DFT results

At the RPBE level, a (0001)-oriented Sc5Hg2B8 surface (P-3m1, no. 164) (remark: on (0001), next to Hg) shows a barrier to splitting gaseous O2 in RPBE of 0.94 eV, a barrier to splitting adsorbed O2 in RPBE of 1.07 eV, a transition-state energy for splitting O2 in RPBE of 0.94 eV and an energy of O2's fragments side by side in RPBE of 0.26 eV.